Computed values

RbFeTe₂ (#15) was studied in PET-OMat-S (machine-learned potential), where its arithmetic mean of the Voigt and Reuss shear moduli equals 5.31 GPa, its VRH Young's modulus equals 13.93 GPa, its VRH Poisson's ratio equals 0.313, its speed of sound (longitudinal, polycrystalline) equals 2.055 km s⁻¹, its transverse sound velocity vt of the polycrystalline aggregate equals 1.073 km s⁻¹ and its elastic-constant Debye temperature TD equals 108.5 K. Within GGA-PBEsol, ScTaFe₂ (#225) is found to have an arithmetic mean of the Voigt and Reuss shear moduli of 89.78 GPa, a VRH Young's modulus of 233.9 GPa, an elastic constant C11 of 374.1 GPa, an elastic constant C12 of 109.8 GPa, an elastic constant C44 of 69.00 GPa and a VRH Poisson's ratio of 0.303. TiMoN₂ (#123) was studied in MACE-MPA-0 (machine-learned potential), where its arithmetic mean of the Voigt and Reuss shear moduli equals 79.70 GPa, its VRH Young's modulus equals 218.4 GPa, its elastic constant C11 equals 402.0 GPa, its elastic constant C12 equals 305.8 GPa, its elastic constant C13 equals 143.0 GPa and its elastic constant C33 equals 534.4 GPa. Within GGA-PBEsol, Mg₂SSe (#166) is found to have an arithmetic mean of the Voigt and Reuss shear moduli of 48.82 GPa, a VRH Young's modulus of 119.1 GPa, an elastic constant C11 of 135.6 GPa, an elastic constant C12 of 38.52 GPa and an elastic constant C13 of 38.76 GPa.